| Compound | Space group | System | Theory | Remark | Result |
|---|---|---|---|---|---|
| Ga-II | I-43d, No. 220 | +0.5% biaxial strain in the (111) plane | PET-OMAD-S (machine-learned potential) | - | E_strained − E_unstrained -0.880 meV/atom; average in-plane normal stress (+ tensile, − compressive) -0.266 GPa |
| MoS2 | - | ultrathin sheet, +1% biaxial strain in its plane | PBE | - | E_strained − E_unstrained 2.785 meV/atom; mean in-plane 2D stress (positive = tensile) 1.587 N/m |
| tausonite (SrTiO3) | - | -1.5% uniaxial strain along [001] | PET-OMat-S (machine-learned potential) | - | E_strained − E_unstrained 2.426 meV/atom; uniaxial stress σ (positive in tension) -4.277 GPa |
| Mg4ReN4 | P-43m, No. 215 | +1.5% biaxial strain in the (001) plane | MACE-MPA-0 (machine-learned potential) | - | E_strained − E_unstrained 3.547 meV/atom; average in-plane normal stress (+ tensile, − compressive) 2.855 GPa |
| ordered In0.5Ga0.5Se0.5Te0.5 | Ima2, No. 46 | +1% biaxial strain in the (001) plane | MACE-MPA-0 (machine-learned potential) | - | E_strained − E_unstrained 0.912 meV/atom; average in-plane normal stress (+ tensile, − compressive) 0.486 GPa |
| trigonal Te | - | +0.75% uniaxial strain along [1-100] | PBEsol | - | E_strained − E_unstrained 0.158 meV/atom; uniaxial stress σ (positive in tension) 0.218 GPa |
| tetragonal HfO2 | - | -1% biaxial strain in the (001) plane | PBE | - | E_strained − E_unstrained 4.338 meV/atom; average in-plane normal stress (+ tensile, − compressive) -5.901 GPa |
| Pb3Ti2SnO9 | P4mm, No. 99 | -0.75% biaxial strain in the (001) plane | HSE06 | doubtful: it includes the strain energy of another functional's geometry | E_strained − E_unstrained -1.068 meV/atom |
| CdZn2In2O6 | R3m, No. 160 | -0.8% biaxial strain in the (11-20) plane | PBEsol | - | E_strained − E_unstrained 0.997 meV/atom; average in-plane normal stress (+ tensile, − compressive) -1.320 GPa |
| ReO3-type WO3 | - | -2% uniaxial strain along [001] | PBEsol | - | E_strained − E_unstrained 12.22 meV/atom; uniaxial stress σ (positive in tension) -14.23 GPa |
| Au3Ag4In5 | Cm, No. 8 | -0.75% biaxial strain in the (010) plane | optB88-vdW | doubtful | E_strained − E_unstrained 0.932 meV/atom |
| Sr2MoCrO6 | P4/mmm, No. 123 | -1% biaxial strain in the (001) plane | LDA | not the ground state; doubtful | E_strained − E_unstrained 3.238 meV/atom |
| PtNiGeSi | Pmn21, No. 31 | +2.25% biaxial strain in the (100) plane, other dimensions held | MACE-MPA-0 (machine-learned potential) | - | E_strained − E_unstrained 13.26 meV/atom; average in-plane normal stress (+ tensile, − compressive) 6.112 GPa |
| ordered Hf0.25Zr0.75O2 | P-42m, No. 111 | -3% biaxial strain in the (110) plane | PET-OMat-S (machine-learned potential) | - | E_strained − E_unstrained 20.66 meV/atom; average in-plane normal stress (+ tensile, − compressive) -4.382 GPa |
| NiO | - | sheet, +0.8% uniaxial strain in its plane, at right angles to a shortest lattice vector | CHGNet 0.3.0 (machine-learned potential) | - | E_strained − E_unstrained 0.168 meV/atom; uniaxial membrane stress (negative in compression) 0.399 N/m |
| NaGe5 | P-421m, No. 113 | +2% uniaxial strain along [110], other dimensions held | LDA | doubtful | E_strained − E_unstrained 3.301 meV/atom |
| BaSrNbTiO6 | P4mm | +2.4% biaxial strain in the (001) plane | SevenNet-0 (machine-learned potential) | - | E_strained − E_unstrained 13.83 meV/atom; average in-plane normal stress (+ tensile, − compressive) 6.674 GPa |
| rock-salt CsCl | Fm-3m | -0.5% uniaxial strain along [111] | PBEsol | - | E_strained − E_unstrained 0.051 meV/atom; uniaxial stress σ (positive in tension) -0.051 GPa |
| TiTaN2 | P3m1 | +1.6% biaxial strain in the (0001) plane | PET-MAD-S 1.6 (machine-learned potential) | - | E_strained − E_unstrained 5.795 meV/atom; average in-plane normal stress (+ tensile, − compressive) 4.521 GPa |
| Au3InBi | P2/m, No. 10 | -3% biaxial strain in the (001) plane, other dimensions held | PBEsol | doubtful | E_strained − E_unstrained 26.91 meV/atom |
| AlTaO4 | Cmc21, No. 36 | -1.5% biaxial strain in the (001) plane | PBEsol | - | E_strained − E_unstrained 5.066 meV/atom; average in-plane normal stress (+ tensile, − compressive) -4.492 GPa |
| SnPbSeTe | P4/mmm, No. 123 | +3% uniaxial strain along [001] | PBEsol | - | E_strained − E_unstrained 9.702 meV/atom; uniaxial stress σ (positive in tension) 3.278 GPa |
| cubic SnO2 | Pa-3, No. 205 | +2% biaxial strain in the (111) plane, other dimensions held | PBE | - | E_strained − E_unstrained 11.34 meV/atom; average in-plane normal stress (+ tensile, − compressive) 7.905 GPa |
| GeSb2Te4 | - | sheet, +2% biaxial strain in its plane | PBEsol | - | E_strained − E_unstrained 6.129 meV/atom; mean in-plane 2D stress (positive = tensile) 2.161 N/m |